Computed values

Q: What does hybrid DFT (HSE06) give for Zr on Al's site in wurtzite AlN (P63mc) (charge 0, spin 1/2, about Cs symmetry, nucleus: N with 3 Al at 1.87 Å and 1 Zr at 2.22 Å, 2.22 Å from the atom with the most spin)?
A: The principal ¹⁴N hyperfine value (smallest in size) is 0.43 MHz, the principal ¹⁴N hyperfine value (middle in size) is -4.17 MHz, the principal ¹⁴N hyperfine value (largest in size) is -4.47 MHz and the core-polarization part of the isotropic ¹⁴N hyperfine coupling is -0.56 MHz.

Task: estimate the hybrid DFT (HSE06) result for ruthenium in an interstitial position in wurtzite GaN (charge +1, spin 1/2, about Cs symmetry, nucleus: N with 4 Ga at 1.90 to 2.07 Å and 1 Ru at 2.33 Å, 2.33 Å from the atom with the most spin) (remark: this charge is never the stable one).
Answer: principal ¹⁴N hyperfine value (smallest in size) 40.3 MHz, principal ¹⁴N hyperfine value (middle in size) 40.4 MHz, principal ¹⁴N hyperfine value (largest in size) 50.8 MHz and core-polarization part of the isotropic ¹⁴N hyperfine coupling -2.77 MHz